Computed values

Within HSE06, KCaIrH₆ (space group F4̄3m) is found to have a theoretical band gap of 4.56 eV.
K₂GaAlTe₄ (space group I4̄2m) was studied in G0W0 with spin-orbit coupling, where its theoretical band gap equals 2.67 eV.
Within r²SCAN+D4, ZrSe2 (space group R-3m) is found to have a theoretical band gap of 0.63 eV. Experimentally, ZrSe2 (phase not stated) has a band gap of 1.2 eV (single crystal, 298 K, indirect, E perpendicular to c, optical transmission).
Pd7Be (space group R32) was studied in r2SCAN, where its theoretical band gap equals 0.00 eV.
Within r²SCAN+rVV10, InGa₂AlSb₄ (space group Pmn2₁) is found to have a theoretical band gap of 0.52 eV.
Mg₅TaO₃N₃ (space group C2/m) was studied in r²SCAN+rVV10, where its theoretical band gap equals 2.12 eV.
Within r²SCAN+rVV10, Li₃AlSb₂ (space group Ibam) is found to have a theoretical band gap of 0.35 eV.
Within GW (G0W0 from HSE06), GeSiHI (space group P3m1) (start: HSE06) is found to have a theoretical band gap of 2.33 eV.
Within G0W0 with spin-orbit coupling, Li₄CdAs₂ (space group Pmm2) is found to have a theoretical band gap of 1.65 eV.
Within HSE06, Tl2CaZnF6 (space group Fm-3m) is found to have a theoretical band gap of 5.52 eV.
Pb(PF₆)₂ (space group P4̄m2) was studied in HSE06, where its theoretical band gap equals 8.10 eV.
Within HSE06, P₂TeO₇ (space group P2₁/c) is found to have a theoretical band gap of 5.47 eV.
BaPb₂F₆ (space group Immm) was studied in HSE06, where its theoretical band gap equals 5.82 eV.
Rb₃TeF (space group Pm3̄m) was studied in an optimally tuned hybrid with spin-orbit coupling, where its theoretical band gap equals 3.99 eV.
KCu3Se2 (space group C2/m) was studied in HSE06, where its theoretical band gap equals 1.05 eV.
VOBr (space group Pmmn) was studied in HSE06, where its theoretical band gap equals 2.80 eV.
Within HSE06, CsKHfO₃ (space group I4mm) is found to have a theoretical band gap of 3.91 eV.
defect chalcopyrite HgAl₂S₄ was studied in HSE06, where its theoretical band gap equals 3.14 eV.
Within r2SCAN, CaCu₄As₂ (space group R3̄m) is found to have a theoretical band gap of 0.00 eV.
Within HSE06, TlCa₂AsTe₄ (space group Cm) is found to have a theoretical band gap of 1.06 eV.
SrCaSeS₃ (space group C2) was studied in DD-r²SCANH with spin-orbit coupling, where its theoretical band gap equals 2.35 eV.
Within r²SCAN+rVV10, Sr₃NbAs₃O (space group Pnma) is found to have a theoretical band gap of 1.45 eV.
Within HSE06, Tl2TeO3 (space group P63) is found to have a theoretical band gap of 3.25 eV.
Within r2SCAN, Nb₃V₂Ga₃H (space group P6₃/mcm) is found to have a theoretical band gap of 0.00 eV.
Within r2SCAN, ZnInGaSe4 (space group I-4) is found to have a theoretical band gap of 1.71 eV.
Zr₂BTe (space group P6₃/mmc) was studied in r2SCAN, where its theoretical band gap equals 0.00 eV.
Within HSE06, CsNbS2 (space group P63/mmc) is found to have a theoretical band gap of 0.43 eV.
Rb₂HfSb₂O₆ (space group R3̄m) was studied in HSE06, where its theoretical band gap equals 4.56 eV.
Within DD-RSH-CAM with spin-orbit coupling, NaIn₂GaF₆ (space group Fm3̄m) is found to have a theoretical band gap of 5.19 eV.
Within GW (G0W0 from r²SCAN), RbHTeO₃ (space group Pc) is found to have a theoretical band gap of 5.48 eV.
Within r²SCAN+rVV10, Lu2NiCO2 (space group Immm) is found to have a theoretical band gap of 0.25 eV.
Within r2SCAN, RbLu₂F₇ (space group Cmmm) is found to have a theoretical band gap of 6.72 eV.